{"formula": "Cu3NbSe4(110)/AlGaN2(100) [wurtzite (11-20)] junction", "xc": "r2SCAN+rVV10", "work of separation [J/m²]": 0.77, "interface dipole [eV]": 1.77}